Computed values

Calculations on La3MoAs5 [Pcca] with r²SCAN+rVV10 yield a heat of formation of -1.2 eV per atom. Calculations on Cr2Be [I4/mcm, #140] with r²SCAN yield a heat of formation of 0.1 eV per atom. With r²SCAN, we obtain for InGeO [C2/c, #15] a heat of formation of -1.0 eV per atom. With r²SCAN, we obtain for Zn2AuInO4 [R-3m, #166] a heat of formation of -1.4 eV per atom. Calculations on B8 MgTe with r²SCAN+rVV10 yield a heat of formation of -0.7 eV per atom. In experiments on MgTe (wurtzite, P63mc), the formation enthalpy is -1.085 eV/atom (298 K). Calculations on PtInS4 [R-3m] with r²SCAN+rVV10 yield a heat of formation of -0.4 eV per atom. Calculations on CdZnSn2Sb4 [P-42c, #112] with r²SCAN+rVV10 yield a heat of formation of -0.1 eV per atom. With r²SCAN, we obtain for KNbAs2 [C2/c, #15] a heat of formation of -0.4 eV per atom. With r²SCAN+rVV10, we obtain for Ag2GeRuSiS5 [Cc, #9] (no spin) a heat of formation of -0.3 eV per atom. Calculations on Cr3SiP2 [Pnma, #62] with r²SCAN yield a heat of formation of -0.4 eV per atom. Calculations on FeCo2Ni [P-3m1, #164] with r²SCAN yield a heat of formation of 0.0 eV per atom. With r²SCAN, we obtain for AgScMoO5 [Cmce, #64] a heat of formation of -2.3 eV per atom. Calculations on SrW5Ge3 [P4/mmm, #123] with r²SCAN yield a heat of formation of 0.1 eV per atom. With r²SCAN+U+rVV10, we obtain for PbCu6O8 [Fm-3m] a heat of formation of -0.8 eV per atom. With r²SCAN+U, we obtain for Ni5SnF12 [I41md, #109] a heat of formation of -2.2 eV per atom. Calculations on BiCu(CO3)2 [P3121] with r²SCAN+rVV10 yield a heat of formation of -1.3 eV per atom. Calculations on Y2Ge3N4 [Pma2] with r²SCAN yield a heat of formation of -0.8 eV per atom. With r²SCAN+U, we obtain for Mo3O4(OH)2 [P21/c, #14] a heat of formation of -1.8 eV per atom. Calculations on La4Cu3MoO12 [P21/m, #11] with r²SCAN+U yield a heat of formation of -2.6 eV per atom. Calculations on Ba2AgTaO5 [Pnna, #52] with r²SCAN yield a heat of formation of -2.7 eV per atom. Calculations on Cu4GeO6 [C222, #21] with r²SCAN+U+rVV10 yield a heat of formation of -1.1 eV per atom. With r²SCAN+rVV10, we obtain for Cu2Sn3SiN4 [P21, #4] a heat of formation of -0.2 eV per atom. With r²SCAN, we obtain for IrZn4C3 [P-1, #2] a heat of formation of -0.1 eV per atom. With r²SCAN+rVV10, we obtain for Ag2Cu2O3 [I41/amd, #141] a heat of formation of -0.5 eV per atom.